Calculated properties

Within LDA, PdCu4Sb (space group F-43m, No. 216) (under +1.12% shear between [001] and [110]) is found to have a density of states within about 0.2 eV of the Fermi level of 0.376 states/eV per atom, an energy relative to the unstrained cell of 0.278 meV/atom and a shear stress of 0.608 GPa. PdGa7 (space group Fm-3m) was studied in TPSS, where its density of states within about 0.2 eV of the Fermi level equals 0.416 states/eV per atom. CaInAl (space group P-62m) was studied in HSE06 (remark: doubtful), where its density of states within about 0.2 eV of the Fermi level equals 0.312 states/eV per atom. Within r²SCAN, WRu2Li (space group Fm-3m) is found to have a density of states within about 0.2 eV of the Fermi level of 0.684 states/eV per atom, a mean Fermi velocity of 4.319 10⁵ m/s, a Drude plasma energy (mean over directions) of 5.160 eV and a resistivity times mean free path, ρλ (mean over directions) of 8.838 10⁻¹⁶ Ω m². ordered Al0.5In0.5Sc (space group Cmcm, No. 63) (in the unit cell of MgSc2In) was studied in WC, where its density of states within about 0.2 eV of the Fermi level equals 0.664 states/eV per atom. Ba2Cu3O5 (space group Cmmm, No. 65) was studied in HISS, where its density of states within about 0.2 eV of the Fermi level equals 0.256 states/eV per atom. Within HSE06, BaAg2Si2 (space group I4/mmm, No. 139) ((110) biaxial strain, ε = +1%) is found to have a density of states within about 0.2 eV of the Fermi level of 0.314 states/eV per atom, an energy relative to the unstrained cell of 1.899 meV/atom and a mean in-plane stress, positive in tension of 1.285 GPa. Within SCAN, InAsO2 (space group R-3m, No. 166) is found to have a density of states within about 0.2 eV of the Fermi level of 0.139 states/eV per atom. Within HSE06, Pt2ZrS4Te2 (space group P3m1) is found to have a density of states within about 0.2 eV of the Fermi level of 0.092 states/eV per atom. Within LDA, Cu2NiSiS4 (space group I-42m, No. 121) (remark: not the ground state) is found to have a density of states within about 0.2 eV of the Fermi level of 0.771 states/eV per atom, a spin polarisation near the Fermi level of -5.54 % and a largest spin moment on one atom of 0.539 μB. Within r²SCAN, TiZr2V (space group F-43m) (on the lattice of TiNb2V) is found to have a density of states within about 0.2 eV of the Fermi level of 1.637 states/eV per atom, a mean Fermi velocity of 3.358 10⁵ m/s, a Drude plasma energy (mean over directions) of 5.992 eV and a resistivity times mean free path, ρλ (mean over directions) of 5.719 10⁻¹⁶ Ω m². Within r²SCAN, MoPtAl2 (space group P4/mmm, No. 123) ((001) biaxial strain, ε = -2%) is found to have a density of states within about 0.2 eV of the Fermi level of 0.711 states/eV per atom, a mean Fermi velocity of 2.991 10⁵ m/s, an energy relative to the unstrained cell of 4.116 meV/atom and a mean in-plane stress, positive in tension of -2.467 GPa. Within HSE06, Z phase (NbCrN) (under uniaxial strain of +2% in the [001] direction, other dimensions fixed) is found to have a density of states within about 0.2 eV of the Fermi level of 0.297 states/eV per atom, an energy relative to the unstrained cell of 6.772 meV/atom and a uniaxial stress, positive in tension of 9.471 GPa. Within TM, Ta3CN2 (space group Amm2, No. 38) is found to have a density of states within about 0.2 eV of the Fermi level of 0.220 states/eV per atom. HfMoS2Te2 (space group P3m1) was studied in TM, where its density of states within about 0.2 eV of the Fermi level equals 0.382 states/eV per atom. CaInN (space group P4/nmm, No. 129) was studied in LDA, where its density of states within about 0.2 eV of the Fermi level equals 0.122 states/eV per atom. Re3Si4 (space group I4/mmm, No. 139) (under an applied pressure of 4 GPa) was studied in rSCAN, where its density of states within about 0.2 eV of the Fermi level equals 0.380 states/eV per atom. Within LDA (VWN), ordered RuGe0.2Si0.8 (space group P4/mmm, No. 123) is found to have a density of states within about 0.2 eV of the Fermi level of 0.107 states/eV per atom. ordered NbW0.5Mo0.5 (space group C2/m, No. 12) was studied in PBEsol, where its density of states within about 0.2 eV of the Fermi level equals 0.622 states/eV per atom, its mean Fermi velocity equals 7.227 10⁵ m/s, its shear modulus (Hill average) equals 87.56 GPa, its Young's modulus (Hill average) equals 234.4 GPa, its Drude plasma energy (mean over directions) equals 8.141 eV and its resistivity times mean free path, ρλ (mean over directions) equals 6.556 10⁻¹⁶ Ω m². FePd3 (space group I4/mmm, No. 139) was studied in PBEsol, where its density of states within about 0.2 eV of the Fermi level equals 0.733 states/eV per atom, its mean Fermi velocity equals 3.057 10⁵ m/s, its spin polarisation near the Fermi level equals -41.18 %, its shear modulus (Hill average) equals 73.25 GPa, its Young's modulus (Hill average) equals 195.8 GPa and its elastic constant C11 equals 247.5 GPa. CoNi2Ga3 (space group P4/mmm) (at 8 GPa) was studied in PBEsol, where its density of states within about 0.2 eV of the Fermi level equals 0.527 states/eV per atom. Sr2RuRhGe2 (space group P-4m2, No. 115) was studied in PBEsol, where its density of states within about 0.2 eV of the Fermi level equals 0.572 states/eV per atom, its shear modulus (Hill average) equals 35.09 GPa, its Young's modulus (Hill average) equals 84.14 GPa, its elastic constant C11 equals 146.4 GPa, its elastic constant C12 equals 46.42 GPa and its elastic constant C13 equals 27.50 GPa. MoIr (space group Amm2, No. 38) was studied in r²SCAN-L, where its density of states within about 0.2 eV of the Fermi level equals 0.761 states/eV per atom. Within HISS, ScAuAg2 (space group I4/mmm, No. 139) is found to have a density of states within about 0.2 eV of the Fermi level of 0.266 states/eV per atom and a mean Fermi velocity of 8.228 10⁵ m/s.